DFT results

* ZrMoS2Te2 (P-6m2): rev-vdW-DF2 volume 23.4 Å³/atom
* La2Ni2SnSiAs2 (P4mm), +1% equibiaxial strain in (001), other strain components zero: HISS+SOC calculated band gap 0.00 eV
* HoTeH (P-6m2): DFT-PBEsol (remark: not the ground state) net moment 1.30 μB/atom
* B2 MnPd: hybrid DFT (HSE06) (remark: not the ground state) calculated band gap 0.00 eV; vs measured: MnPd (P4/mmm): band gap 0 eV (metallic, no gap)
* Au3Cu2 (R-3m), keeping the Pt3Cu2 lattice: HSE12 calculated band gap 0.00 eV
* CsAgAu2Se2 (C2/m), +1.6% (001) biaxial strain: LAK hole mass (harmonic mean over directions) 0.577 m_e
* KTlCl4 (I41/a), +4.5% (100) biaxial strain: DFT (r2SCAN) calculated band gap 2.69 eV
* CN2OTe2 (P212121): DFT (LDA) (remark: doubtful: it includes the strain energy of another functional's geometry) energy of formation 0.42 eV/atom
* Sc4RuCo (I422), under 2 GPa pressure: DFT (r2SCAN) volume 18.8 Å³/atom
* ordered PbS0.2Te0.8 (R-3m): mTASK calculated band gap 1.61 eV
* Rb3K2LiSb2 (R-3m): DFT (r2SCAN) energy of formation -0.57 eV/atom
* MgV2O5 (Cmcm), +2.4% uniaxial strain parallel to [001]: PBEsol+DMFT largest lasting moment of a d shell in the paramagnet 1.014 μB, largest instantaneous moment of a d shell 1.592 μB